Simulation summary

α-quartz SiO2(0001) surface at a geminal hydroxyl coverage of 9.7 nm⁻², In atom (bonded to 3 Cl, and to O of the surface) of intact adsorbed InCl3, adsorption density 0.70 nm⁻² / r2SCAN+rVV10 / minimum bond distance r_min(In–Cl): 2.31 Å / largest bonded In–Cl distance: 2.36 Å / indium–oxygen bond distance to the surface: 2.21 Å / perpendicular height above the outermost heavy atom of the adsorbate-free substrate: 2.0 Å